{"formula": "Al4PAsSb2", "sg": "Amm2", "xc": "SevenNet-0 (machine-learned potential)", "transverse wave speed c_T in a polycrystalline solid [km/s]": 2.469, "Debye temperature Θ_D from the average sound velocity [K]": 279.8}
{"formula": "Zn2ScAl3O8", "sg": "#166", "case": "keeping the Zn2ScGa3O8 lattice", "xc": "LDA", "calculated minimum direct energy gap [eV]": 3.259}
{"formula": "Ta5Pd2", "sg": "#139", "xc": "PBEsol", "average DOS within approximately ±0.2 eV of the Fermi level [states/eV per atom]": 0.824}
{"formula": "vanadium tetraphosphide (VP4)", "sg": "#15", "case": "under biaxial strain of -2.4% in the (100) plane", "xc": "r2SCAN", "lowest zone-centre optic mode frequency (negative when imaginary) [cm⁻¹]": 164.8}